Calculated properties

c-sodium tetraselenophosphate, Sb replacing Se (SbSe), site fraction 1/16 by TASK => cell spin magnetic moment 1 μ_B, largest on-site spin moment 0.329 μ_B
NbVS5 (P2_1/m), nanosheet, 1 layer thick by r2SCAN+D3(BJ)-ATM => energy of cleavage 0.35 J/m²
La2STe2 (Cmc2_1), Se replacing Te (SeTe) (10-fold site), site fraction 1/12 by r2SCAN+D3(BJ)-ATM (remark: doubtful: it includes the strain energy of another functional's geometry) => substitutional energy -0.66 eV
Bi2InSe4Cl (C2/m), neutral Se vacancy (VSe) (next to 1 Bi and 2 In), 24-atom supercell, referenced to the pure elements by rev-vdW-DF2 (remark: doubtful: it includes the strain energy of another functional's geometry) => E_form 2.23 eV
Sn4Ge4SSe7 (Pm), neutral Sn vacancy (site 2 of 3), 32-atom cell by HSE06 => calculated width of the largest electronic gap close to EF 0.557 eV, calculated energy gap between occupied and unoccupied states 0.557 eV
ordered SnS0.75Se0.25Te (P3m1), neutral Se antisite on the S site (SeS) (site 3 of 3), 36-atom supercell, referenced to the pure elements by LDA (remark: doubtful: it includes the strain energy of another functional's geometry) => E_form 0.04 eV
scandium sesquisulfide (Fddd), Ti replacing Sc (TiSc) (site 1 of 2), site fraction 1/16 by HSE06 => calculated energy gap between occupied and unoccupied states 1.382 eV, cell spin magnetic moment 1 μ_B, largest on-site spin moment 0.827 μ_B
ordered PtS0.5Se1.5, neutral S antisite on the Pt site (SPt) (next to 1 S and 5 Se) in a sheet, supercell size: 24 atoms by GFN1-xTB (tight binding) => calculated width of the largest electronic gap close to EF 1.044 eV, calculated energy gap between occupied and unoccupied states 1.044 eV
MgLa2N2 (I4/mmm) by HSE06 => electronic DOS in a window of about ±0.2 eV centered on the Fermi energy 0.283 states/eV per atom
cubic TiS2 (Fd-3m), Ge substituting for Ti, 1 in 16 by PET-OMat-S+D3(BJ) (machine-learned potential) => substitutional energy 3.58 eV
SrNiGe3 (I4mm), neutral Ge vacancy (VGe) (6-fold site), 25-atom supercell, referenced to the pure elements by r2SCAN+SOC (remark: doubtful: it includes the strain energy of another functional's geometry) => E_form 1.28 eV
LiLuS2 (I41/amd) by optB88-vdW => volume per atom 19.5 Å³ per atom
La4ZnAl2 (R-3m) by mBEEF => electronic DOS in a window of about ±0.2 eV centered on the Fermi energy 0.999 states/eV per atom
lithium ytterbium sulfide (R-3m), Cl replacing S (ClS), site fraction 1/14 by r2SCAN+rVV10 => electronic DOS in a window of about ±0.4 eV centered on the Fermi energy 2.938 states/eV per atom
Sc4RhInGa2 (10-10) (R-3m), film 4.1 angstroms in thickness by r2SCAN => electronic DOS in a window of about ±0.2 eV centered on the Fermi energy 0.970 states/eV per atom
PtPd9Zn2 (P4/mmm), neutral Pd vacancy (VPd) (site 3 of 4), 48-atom supercell, referenced to the pure elements by r2SCAN => E_form 1.14 eV